## Cd2SnSiAs4 (I-4, no. 82), start: r²SCAN
G0W0 from r2SCAN results
lowest direct r2SCAN+G0W0 bandgap: 0.82 eV
minimum direct gap minus fundamental gap from G0W0 on top of r2SCAN: 0.00 eV

## Sr3CdO4 (Pm-3m, no. 221), start: r²SCAN
G0W0 from r2SCAN results
lowest direct r2SCAN+G0W0 bandgap: 2.58 eV
minimum direct gap minus fundamental gap from G0W0 on top of r2SCAN: 0.52 eV